DFT results

monoclinic Ga₂Y₄Si₅ (P2/m) by r²SCAN → closest Ga–Ga contact distance 2.38 Å, closest Si–Si contact distance 2.40 Å, minimum gallium–silicon bond distance d_min 2.41 Å, minimum yttrium–silicon bond distance d_min 2.92 Å
tetragonal W₃Nb₅ (P4/mmm) by r²SCAN → minimum niobium–tungsten bond distance d_min 2.77 Å
trigonal Zr₂NpBa₃O₉ (P3̄m1) by r²SCAN → minimum zirconium–oxygen bond distance d_min 2.09 Å, minimum neptunium–oxygen bond distance d_min 2.22 Å, minimum barium–oxygen bond distance d_min 2.99 Å
monoclinic Zr₃Hf₂MgN₆ (C2/m) by r²SCAN → minimum magnesium–nitrogen bond distance d_min 2.21 Å, minimum hafnium–nitrogen bond distance d_min 2.23 Å, minimum zirconium–nitrogen bond distance d_min 2.27 Å
Ni3CuO (Pm-3m) by r²SCAN → minimum nickel–oxygen bond distance d_min 1.87 Å, minimum nickel–copper bond distance d_min 2.65 Å
SrIn2Ge (P4/mmm) by r²SCAN → closest In–In contact distance 3.22 Å, minimum strontium–germanium bond distance d_min 3.22 Å
rhombohedral NpOBr (R3̄m) by r2SCAN+rVV10 → minimum neptunium–oxygen bond distance d_min 2.36 Å, minimum neptunium–bromine bond distance d_min 3.03 Å
orthorhombic Zn₄Zr (Imma) by r²SCAN → closest Zn–Zn contact distance 2.48 Å, minimum zirconium–zinc bond distance d_min 2.83 Å
Rb3KHg2F9 (P-3m1) by r²SCAN → minimum mercury–fluorine bond distance d_min 2.17 Å, minimum potassium–fluorine bond distance d_min 2.46 Å, minimum rubidium–fluorine bond distance d_min 3.14 Å
hexagonal Al₂GaLa₂Si (P6̄m2) by r²SCAN → minimum aluminum–silicon bond distance d_min 2.48 Å, minimum gallium–aluminum bond distance d_min 2.48 Å, minimum lanthanum–aluminum bond distance d_min 3.33 Å
orthorhombic Al₇Pd₅Y (Imm2) by r²SCAN → minimum palladium–aluminum bond distance d_min 2.49 Å, closest Al–Al contact distance 2.61 Å, minimum yttrium–aluminum bond distance d_min 2.96 Å
Ti3Zn (Pm-3n) by r²SCAN → closest Ti–Ti contact distance 2.52 Å, minimum titanium–zinc bond distance d_min 2.82 Å